Within r2SCAN, Pd5Ag2Te in I4mm, #107 (-2.4% uniaxial strain along [001]) is found to have an a of 6.820 Å, a c of 5.693 Å, a density of 10.98 g cm⁻³, a ⟨d_NN⟩ of 2.641 Å, a shortest Ag nearest-neighbour distance of 2.800 Å and a longest Ag bond length in the first coordination shell of 2.847 Å.

C18H8N4Te2 in C2/m, #12 (-2% biaxial strain in the (001) plane) was studied in r2SCAN+D3(BJ), where its a equals 10.83 Å, its cell parameter along the b axis equals 18.56 Å, its c equals 3.367 Å, its density equals 2.643 g cm⁻³, its ⟨d_NN⟩ equals 1.271 Å and its shortest N nearest-neighbour distance equals 1.301 Å.

ZrSn2S2Se4 in Cm was studied in HSE06+D3, where its a equals 14.35 Å, its cell parameter along the b axis equals 3.741 Å, its c equals 8.978 Å, its density equals 5.080 g cm⁻³, its ⟨d_NN⟩ equals 2.616 Å and its β angle of the conventional unit cell equals 106.0 degrees.

Ga2AlP3 in Cm, #8 (+1% biaxial strain in the (010) plane) was studied in r2SCAN, where its a equals 14.47 Å, its cell parameter along the b axis equals 3.829 Å, its c equals 9.291 Å, its density equals 3.480 g cm⁻³, its ⟨d_NN⟩ equals 2.367 Å and its shortest Al nearest-neighbour distance equals 2.365 Å.

Within HSE06, Ba3SrO4 in Cmmm is found to have an a of 7.702 Å, a cell parameter along the b axis of 10.88 Å, a c of 3.846 Å, a density of 5.807 g cm⁻³ and a ⟨d_NN⟩ of 2.693 Å.

UIr2Ge2 in I4/mmm, #139 (+1% biaxial strain in the (001) plane) was studied in PBEsol (remark: not the ground state), where its a equals 4.104 Å, its c equals 10.25 Å, its density equals 14.77 g cm⁻³, its ⟨d_NN⟩ equals 2.577 Å, its shortest Ge nearest-neighbour distance equals 2.412 Å and its longest Ge bond length in the first coordination shell equals 2.460 Å.

TaMo2BC in Pmc21, #26 was studied in PBEsol, where its a equals 3.040 Å, its cell parameter along the b axis equals 6.109 Å, its c equals 6.159 Å, its density equals 11.49 g cm⁻³ and its ⟨d_NN⟩ equals 2.315 Å.

An isolated sheet of tin monoselenide was studied in PBEsol, where its a equals 4.238 Å, its cell parameter along the b axis equals 4.243 Å, its ⟨d_NN⟩ equals 2.686 Å, its z_max − z_min of the atomic positions equals 2.705 Å, its shortest Se nearest-neighbour distance equals 2.686 Å and its longest Se bond length in the first coordination shell equals 3.046 Å.